Formula & Case & Method & Total energy with respect to the R3m structure [meV per atom] \\
\hline
moissanite-6H (silicon carbide) & relaxed from P63mc polymorph 1 & PET-MAD-S 1.6+D3(BJ) (machine-learned potential) & 0.51 \\